Simulation summary

## KGaC2O6 (R-3)
HSE06 results
optical absorption threshold at 10 per micron: 6.872 eV
optical reflectivity at a wavelength of 589 nm: 5.519 %
index of refraction n for 589 nm light: 1.614
imaginary part of the refractive index at 589 nm: 0.000
index of refraction n for 193 nm light: 1.892
imaginary part of the refractive index at 193 nm: 0.002

## chalcopyrite CuAlS₂, biaxial ε∥ = +1%, (110) plane
PBEsol results
optical absorption threshold at 10 per micron: 2.913 eV
optical reflectivity at a wavelength of 589 nm: 24.90 %
index of refraction n for 589 nm light: 2.989
imaginary part of the refractive index at 589 nm: 0.096
index of refraction n for 193 nm light: 3.024
imaginary part of the refractive index at 193 nm: 1.840
measured: unstrained CuAlS2 (chalcopyrite, I-42d): refractive index 2.4

## Al2SeSCl2 (Pm), +2.4% uniaxial strain along [010]
TASK results
optical absorption threshold at 10 per micron: 6.144 eV
optical reflectivity at a wavelength of 589 nm: 8.841 %
index of refraction n for 589 nm light: 1.846
imaginary part of the refractive index at 589 nm: 0.000
index of refraction n for 193 nm light: 2.548
imaginary part of the refractive index at 193 nm: 0.213

## cubic Ca₂HgSn (No. 225)
MGGAC results
optical absorption threshold at 10 per micron: 0.412 eV
optical reflectivity at a wavelength of 589 nm: 57.94 %
index of refraction n for 589 nm light: 2.253
imaginary part of the refractive index at 589 nm: 3.293
index of refraction n for 193 nm light: 0.811
imaginary part of the refractive index at 193 nm: 1.622

## orthorhombic SnSeTe (No. 24)
PBEsol results
remark: doubtful: it relaxed to a cell whose proportions differ from the given one's by over 8%
optical absorption threshold at 10 per micron: 1.239 eV
optical reflectivity at a wavelength of 589 nm: 32.08 %
index of refraction n for 589 nm light: 3.011
imaginary part of the refractive index at 589 nm: 1.282
index of refraction n for 193 nm light: 1.325
imaginary part of the refractive index at 193 nm: 1.818

## tetragonal ordered AlP₀.₄As₀.₆ (No. 119)
HSE06 results
optical absorption threshold at 10 per micron: 3.886 eV
optical reflectivity at a wavelength of 589 nm: 23.83 %
index of refraction n for 589 nm light: 2.907
imaginary part of the refractive index at 589 nm: 0.000
index of refraction n for 193 nm light: 2.084
imaginary part of the refractive index at 193 nm: 2.914

## Ge5S2SeTe2 (I4mm)
mTASK results
remark: doubtful
optical absorption threshold at 10 per micron: 1.021 eV

## orthorhombic In₄AlP₄Sb (No. 44), under 4 GPa pressure
HSEsol results
optical absorption threshold at 10 per micron: 2.675 eV
optical reflectivity at a wavelength of 589 nm: 30.18 %
index of refraction n for 589 nm light: 3.426
imaginary part of the refractive index at 193 nm: 2.749